Simulation summary

MgRh2In (space group P4/mmm); HISS; DOS near E_F (about ±0.4 eV) 0.258 states/eV per atom